trigonal Cd3ZnS4 (space group P3m1, trigonal), neutral Cd vacancy (V_Cd) (site 1 of 6), calculated in a cell of 48 atoms | HSE06 (remark: doubtful: the moment doesn't fit the electron count, so bands are partly filled on this k-mesh) | calculated widest band gap in the vicinity of the Fermi level: 1.787 eV | calculated energy gap between occupied and unoccupied states: 0.000 eV | cell spin magnetic moment: 1 μB | highest spin magnetic moment among all atomic sites: 0.136 μB
tetragonal FePtCu2 (space group I-4m2, tetragonal), (100)-oriented surface, 5.5 Å thick layer | r2SCAN+rVV10 | magnetic moment: 0.91 Bohr magnetons per atom
tetragonal Ta2Nb5 (space group I4/mmm, tetragonal), (110)-oriented surface, 9.3 Å thick layer | PBEsol | work function: 4.68 eV
YTaCo4B4 (space group P4/mmm), neutral Co vacancy, 40-atom cell, from the pure elements | r2SCAN+rVV10 (remark: doubtful: it includes the strain energy of another functional's geometry) | E_form: 2.85 eV
monoclinic Y5SiSe5 (space group C2/m, monoclinic), (100)-oriented surface, 6.1 Å thick layer | HSE12 | DOS within ~0.2 eV of EF: 0.173 states/eV per atom
trigonal Ta2NbC3 (space group P-3m1, trigonal), neutral C vacancy (V_C) (site 3 of 3), calculated in a cell of 48 atoms | r2SCAN+SOC | DOS within ~0.4 eV of EF: 0.326 states/eV per atom
hexagonal LaC8 (space group P6/mmm, hexagonal), (10-11)-oriented surface, 9.5 Å thick layer | r2SCAN+D3(BJ) | work function: 1.76 eV
ReO3-type calcium hexafluorozirconate, (001)-oriented surface, 12.8 Å thick layer | N12 | E_vac − E_CBM: 2.90 eV
hexagonal LaRh6Si4 (space group P-6m2, hexagonal), substitutional Ga on the Si site (Ga_Si) (8-fold site), on 1 of 12 sublattice sites | r2SCAN | unit-cell edge length a: 7.016 Å | length of lattice vector c: 3.819 Å | ⟨dNN⟩ (dopant site, 8-fold coordination): 2.586 Å | relative change in mean atomic volume: 0.551 %
rhombohedral Cd3Zn4S3Te4 (space group R3m, rhombohedral), substitutional Bi on the S site (Bi_S) (site 2 of 3), on 1 of 9 sublattice sites | r2SCAN | substitution energy: 2.78 eV
monoclinic Ti3Mo2C5 (space group C2/m, monoclinic) | LDA | DOS within ~0.4 eV of EF: 0.386 states/eV per atom
monoclinic YAl2InN4 (space group P2/m, monoclinic) | PBEsol | directionally averaged hole effective mass (harmonic mean): 0.560 m₀ | polycrystalline shear modulus in the Voigt-Reuss-Hill approximation: 123.8 GPa | polycrystalline Young's modulus (Hill): 309.1 GPa | highest phonon frequency at q = 0 for the cell used in the calculation: 641.9 cm-1 | Poisson's ratio (Hill): 0.248 | longitudinal sound speed in the polycrystalline material: 7.841 km/s
Tl2CdSnCl6 (space group R3), Cu substituting for Sn, 1 in 4 | mBEEF (remark: doubtful: a missing or small moment may come from starting with too little spin, or none) | calculated widest band gap in the vicinity of the Fermi level: 2.563 eV | calculated energy gap between occupied and unoccupied states: 0.000 eV
orthorhombic AlSiP3 (space group Pnma, orthorhombic), (001)-oriented surface, 12.1 Å thick layer | HSE06 | E_vac − E_CBM: 4.50 eV
monoclinic K2IrCl2Br4 (space group C2/m, monoclinic) | WC | DOS within ~0.2 eV of EF: 0.704 states/eV per atom | spin polarisation near the Fermi level: -57.78 % | highest spin magnetic moment among all atomic sites: 0.456 μB
triclinic Bi2Sb4STe8 (space group P1, triclinic), substitutional As on the Bi site (As_Bi) (next to 2 S and 4 Te), on 1 of 4 sublattice sites | PBEsol+D3(BJ) (remark: doubtful: it includes the strain energy of another functional's geometry) | substitution energy: 0.97 eV
rhombohedral Y8PtGe3Te4 (space group R-3m, rhombohedral), neutral Te vacancy (V_Te) (site 2 of 2), 32-atom supercell, referenced to the pure elements | PBEsol | E_form: 3.76 eV
hexagonal Sc2PdGa3 (space group P63/mmc, hexagonal) | PET-OMat-S (machine-learned potential) | B0: 96 GPa
Ba2NbN3 (space group C2/c), neutral N vacancy (site 4 of 4), 24-atom cell, from the pure elements | HSE06 (remark: doubtful: it includes the strain energy of another functional's geometry) | E_form: 3.36 eV
orthorhombic Al2PSb (space group Pmc21, orthorhombic), (010)-oriented surface, 14.2 Å thick layer | PET-OMat-S (machine-learned potential) | surface energy γ: 0.54 J m-2
FeAl (space group Pm-3m), Cd substituting for Al, 1 in 16 | PBEsol | DOS within ~0.4 eV of EF: 1.154 states/eV per atom | spin polarisation near the Fermi level: -59.57 % | cell spin magnetic moment: 11.57 μB | highest spin magnetic moment among all atomic sites: 0.870 μB
tantalum carbosulfide, isolated sheet | PBEsol | DOS within ~0.4 eV of EF: 0.263 states/eV per atom
La3Fe2B2N3 (space group I4/mmm) | PBEsol+SOC | magnetic moment: 0.27 Bohr magnetons per atom
monoclinic Mn4CuO8 (space group C2/m, monoclinic), (100)-oriented surface, 7.6 Å thick layer | PBEsol | average distance from each atom to its closest neighbor: 1.840 Å | film thickness (nucleus to nucleus): 6.602 Å | minimum distance between any two atoms: 1.791 Å
CrZn4, (110) thin film, approximately 13 Å thick, {210} in cubic notation, with silver replacing the outermost zinc | HSE06 (remark: doubtful: the result may have an error that comes from the set-up or the analysis) | highest spin magnetic moment among all atomic sites: 3.979 μB
tetragonal Ta8Co (space group I4/mmm, tetragonal), (110)-oriented surface, 6.8 Å thick layer | optB88-vdW (remark: doubtful: it includes the strain energy of another functional's geometry) | surface energy γ: 2.80 J m-2
rhombohedral Mg2Ta2Ir3 (space group R-3m, rhombohedral), substitutional Ru on the Ir site (Ru_Ir) (11-fold site), on 1 of 12 sublattice sites | PBEsol | substitution energy: 0.71 eV
Li2TaNbO6 (space group P4mm), Mo substituting for Nb, 1 in 4 | r2SCAN+D3(BJ)-ATM | calculated widest band gap in the vicinity of the Fermi level: 1.540 eV | calculated energy gap between occupied and unoccupied states: 0.587 eV
Ge6S3SeTe2 (space group Pm), neutral S vacancy (site 3 of 3), 24-atom cell | HSEsol | calculated widest band gap in the vicinity of the Fermi level: 0.438 eV | calculated energy gap between occupied and unoccupied states: 0.438 eV
tetragonal Hf2MnRh (space group P4/mmm, tetragonal), (110)-oriented surface, 4.5 Å thick layer | r2SCAN | magnetic moment: 0.61 Bohr magnetons per atom
BaFeS2O8 (space group P-3), neutral Cu interstitial, 36-atom cell, from the pure elements | PBEsol | E_form: 2.77 eV
tetragonal PdCuZnAl (space group P4mm, tetragonal), substitutional In on the Zn site (In_Zn), on 1 of 8 sublattice sites | r2SCAN | DOS within ~0.4 eV of EF: 0.265 states/eV per atom